First-principles data

PBE+U run on Sn2CoMnO6 in R3, No. 146 (remark: not the ground state; doubtful: it includes the strain energy of another functional's geometry) finished: MnSnO3–CoSnO3 mixing energy (R3c endmembers as reference) = 0.121 meV per atom